First-principles data

Calculations on hexagonal FeZr₆TeS [P-6, No. 174] with DFT-LDA yield a volume of 18.6 A^3/atom. Calculations on a (11-20) film of KCaCO3F (about 8 Å thick) with HSE06 hybrid DFT yield a computed bandgap of 5.48 eV. Calculations on O substituting for N (next to 6 Zr) in HfZr3N4 [Pm-3m] (1 in 32) with LAK (remark: doubtful: it includes the strain energy of another functional's geometry) yield a ΔE_sub of -1.68 eV. With DFT (PBE), we obtain for tetragonal Sr₄H₄BrCl₃ [I4mm, No. 107] a density of 3.638 g/cm^3, an average nearest-neighbor distance of 2.711 Å, an a of 5.879 Å, a c-axis lattice parameter of 14.29 Å, a Br–neighbour distance averaged over the 9 closest atoms of 3.224 Å and a Cl–neighbour distance averaged over the 9 closest atoms of 3.186 Å. Calculations on Se_N in trigonal NbTaN [P3m1, No. 156] (1 in every 9 substituted) with DFT (PBEsol) yield a ΔE_sub of 4.90 eV. With PET-OMAD-S (machine-learned potential), we obtain for Sc2S2Se [I-4m2] a min. optical phonon freq. at Γ (imag. as negative) of 29.04 cm-1. Calculations on the (110) face of Heusler SnFe₂Ti [Fm-3m, No. 225] (film 6.3 angstroms in thickness) with DFT-LDA (remark: doubtful) yield a work function Φ of 4.71 eV. With PET-OMAD-S (machine-learned potential), we obtain for Al5GaN6 [C2/m] a GH of 197.3 GPa, an aggregate Young's modulus Y (VRH) of 471.2 GPa, a largest normal-mode wavenumber at the simulation cell's Brillouin-zone center of 785.8 cm-1, a ν_VRH of 0.194, a longitudinal sound velocity vl (polycrystalline) of 10.50 km/s and a shear sound speed (polycrystalline) of 6.474 km/s. With DFT (PBEsol), we obtain for the (010) face of orthorhombic GaNiPdAs [Pmn2₁, No. 31] (film 16.9 angstroms in thickness) an E_surf of 1.50 J/m^2. With WC, we obtain for Sb_Si (site 2 of 4) in orthorhombic Si₆CGe₅ [Pmm2, No. 25] (1 in every 12 substituted) (remark: doubtful) a M_tot per cell of 0.448 Bohr magnetons and a maximum local spin moment of 0.102 Bohr magnetons. Calculations on Oᵢ⁰ in rhombohedral FeMgO₂ [R-3m, No. 166] (calculated in a cell of 28 atoms) with DFT (PBE) yield a greatest distance moved by any host atom of 0.465 Å. With DFT-LDA, we obtain for the (11-20) face of trigonal Mo₃TiC₂N₂ [P-3m1, No. 164] (film 7.1 angstroms in thickness) a computed bandgap of 0.00 eV. With DFT (PBEsol), we obtain for O_C (next to 6 Zr) in trigonal Al₂TaZr₃C₂ [P3m1, No. 156] (1 in every 8 substituted) an a of 3.213 Å, a c-axis lattice parameter of 14.31 Å, a mean dopant-site bond length (CN = 6) of 2.269 Å and an atomic volume change ΔΩ/Ω0 of -1.121 %. Calculations on the (100) face of orthorhombic VNb [Cmmm, No. 65] (film 8.0 angstroms in thickness) with DFT (PBE) yield a work function Φ of 3.59 eV. Calculations on trigonal ordered Sn₀.₅Ge₀.₂₅Si₀.₂₅ [P3m1, No. 156] with r2SCAN meta-GGA yield an average DOS within approximately ±0.4 eV of the Fermi level of 0.106 states/eV per atom. With DFT (PBEsol), we obtain for the (010) face of orthorhombic HgPb₃SeTe₃ [Amm2, No. 38] (film 12.1 angstroms in thickness) an ionization potential (IP) of 4.77 eV. Calculations on the (11-20) face of rhombohedral BiAgS₂ [R-3m, No. 166] (film 4.0 angstroms in thickness) with DFT (PBE) yield an average nearest-neighbor distance of 2.441 Å, a distance between the top and bottom atomic planes of the slab of 2.056 Å and a minimum distance between any two atoms of 2.404 Å. With DFT (PBE), we obtain for monoclinic NiCoFe₂ [Cm, No. 8] an a of 8.402 Å, a lattice parameter b of 2.506 Å, a c-axis lattice parameter of 4.380 Å, a density of 8.373 g/cm^3, an average nearest-neighbor distance of 2.483 Å and an angle between the a and c axes of the conventional cell of 99.42 degrees. Calculations on the (001) surface of InTe [Fm-3m] (12.3 Å film) with DFT (PBE) (remark: doubtful: it includes the strain energy of another functional's geometry) yield an E_surf of 0.09 J/m^2. Calculations on Se_Br (site 1 of 2) in trigonal Li₃Cl₂Br [P3m1, No. 156] (12.5% Se doping) with DFT (PBE) (remark: doubtful) yield a M_tot per cell of 1 Bohr magnetons. With r2SCAN meta-GGA, we obtain for the (11-20) face of trigonal SnSi₂Ge₃ [P3m1, No. 156] (4.0 Å slab, dangling bonds saturated with H) a CBM depth below vacuum of 2.82 eV. Calculations on the (010) face of monoclinic Si₂CGe [Cm, No. 8] (film 6.8 angstroms in thickness) with DFT-LDA (remark: doubtful: it includes the strain energy of another functional's geometry) yield an E_surf of 1.28 J/m^2. Calculations on the (010) face of orthorhombic Ta₂W [Fmmm, No. 69] (film 6.9 angstroms in thickness) with DFT (PBEsol) yield an E_surf of 2.95 J/m^2. Calculations on the (10-10) face of hexagonal CdTe (film 4.0 angstroms in thickness) with HSE06@PBE yield a CBM depth below vacuum of 3.27 eV. Experiment gives CdTe (zinc blende, F-43m) an electron affinity of 4.28 eV (300 K).